monoclinic BiSb3Te6 (Cm), nanosheet, 2 layers | LDA | electron affinity 4.4 eV
1T-HfS2 (P-3m1), sheet, 1 layer | HSE06 | electron affinity 4.9 eV
vacancy-ordered double perovskite Cs2SnI6(111) surface, 7.0 Å film | PBEsol | electron affinity 5.1 eV
GaAlB2N4 (P3m1), (11-20) surface, 5.8 Å film | PBE | electron affinity 3.1 eV
rock-salt PbSe (Fm-3m), (110) surface, 8.8 Å film | PBE | electron affinity 3.6 eV [expt.: PbSe (Fm-3m): electron affinity 4.2 eV]
SnGeO4, (001) film, about 8 Å thick ({101} on the underlying tetragonal axes) | PBEsol | electron affinity 6.3 eV
rhombohedral InGaPSb(11-20) surface (R3m), 8.6 Å film | PBE | electron affinity 4.0 eV
orthorhombic AgAlO2(010) surface (Pna21), 10.3 Å film | LAK | electron affinity 4.8 eV